Calculated properties

HSE06 hybrid DFT run on Zn6S2Te3Se (space group P1) finished: longest distance from S to its first shell of neighbours = 2.416 Å
r2SCAN meta-GGA run on BaGeAs2O8 (space group C2/m), -0.8% biaxial strain in the (001) plane finished: median energy of the optical transitions = 10.85 eV, energy relative to the unstrained cell = 1.361 meV/atom, mean in-plane stress, positive in tension = -1.606 GPa
DFT (PBEsol) run on Ti4PbSiN2 (space group P-6m2) finished: volume = 13.4 Å³/atom
MACE-MPA-0 (machine-learned potential) run on K5PtCuO2 (space group P4/mmm) finished: formation energy = -0.66 eV/atom
r2SCAN meta-GGA run on Sr4Au6AlGa (space group Fmm2) finished: formation energy = -0.75 eV/atom
DFT (PBEsol) run on copper germanium sulphide (space group Imm2) finished: volume = 18.1 Å³/atom
TASK run on Al3Mo2Cu (space group P4/mmm), +2% equibiaxial strain in (001) finished: density of states within about 0.2 eV of the Fermi level = 0.474 states/eV per atom
r2SCAN+D3(BJ) run on NbP6O12 (space group R-3), -1.2% equibiaxial strain in (0001) finished: strain normal to the (0001) plane = 0.105 %
LAK run on BaSrAgBi (space group F-43m), +1% equibiaxial strain in (111) finished: volume = 37.7 Å³/atom
rVV10 run on FeNi2Ga (space group P4/mmm) finished: net magnetic moment = 0.77 μB/atom; vs experiment: FeNi2Ga (orthorhombic martensite): saturation moment per atom 0.792 μB (5 K)
HSE06 hybrid DFT run on Mn4ZnGaN2 (space group P-6m2) (remark: doubtful) finished: formation energy = -0.12 eV/atom
AM05 run on In3Al2Sb2As3 (space group Imm2) (remark: doubtful: it includes the strain energy of another functional's geometry) finished: formation energy = -0.20 eV/atom
HSE06 hybrid DFT run on Pd4In2SnSb (space group Pm) finished: density of states within about 0.2 eV of the Fermi level = 0.237 states/eV per atom
HSE06 hybrid DFT run on PuTl3 (space group Pm-3m) finished: volume = 27.1 Å³/atom
AFQMC run on BSeS (space group P-1) finished: cohesive energy = 4.163 eV/atom
r2SCAN meta-GGA run on V2Pt3 (space group Immm), at p = 1.5 GPa finished: volume = 14.3 Å³/atom
r2SCAN+rVV10 run on As2SeOBr2 (space group Pm) finished: formation energy = -0.58 eV/atom
DFT-LDA run on Ti2Mo2Ru (space group I4/mmm), under uniaxial strain of -2.4% in the [100] direction finished: calculated band gap = 0.00 eV
DFT (PBEsol) run on Pb2ZnS3 (space group I4/mmm) finished: calculated band gap = 0.00 eV
r2SCAN meta-GGA run on Zn2MgWO6 (space group P21/c) finished: density = 6.991 g/cm³, mean distance to the nearest neighbour = 1.951 Å, lattice constant a = 5.176 Å, lattice constant b = 5.224 Å, lattice constant c = 9.172 Å, β of the conventional cell = 123.6 °
LAK run on Pb2TeSe6 (space group P-31m) finished: density of states within about 0.2 eV of the Fermi level = 0.527 states/eV per atom
DFT (PBEsol) run on InGa2Al2P5 (space group I-4m2), (001) in-plane biaxial strain of -4.5%, no out-of-plane cell relaxation (remark: doubtful) finished: static dielectric constant = 11.4
HSE06 hybrid DFT run on Pb2CdS2Se (space group Imm2), sheared by +0.75% between the [001] and [100] axes finished: mean distance to the nearest neighbour = 2.795 Å, shortest distance from S to its first shell of neighbours = 2.682 Å, longest distance from S to its first shell of neighbours = 3.090 Å
r2SCAN meta-GGA run on BaAg2Pd (space group Cmcm), (100) in-plane biaxial strain of +1.6%, no out-of-plane cell relaxation finished: density of states within about 0.2 eV of the Fermi level = 0.353 states/eV per atom, energy relative to the unstrained cell = 2.657 meV/atom, mean in-plane stress, positive in tension = 1.228 GPa